Computed values

- In2BiSb (#115): PBEsol+D3(BJ) (remark: doubtful: it includes the strain energy of another functional's geometry) ΔH_mix relative to InSb (F-43m) and InBi (F-43m) 4.440 meV/atom
- LaSi2Al2 (#139): PET-MAD-S 1.6 (machine-learned potential) C44 12.09 GPa, νH 0.406, speed of sound (longitudinal, polycrystalline) 5.003 km s⁻¹, S-wave velocity of the polycrystalline material 1.986 km s⁻¹, Debye temperature from elastic constants 251.0 K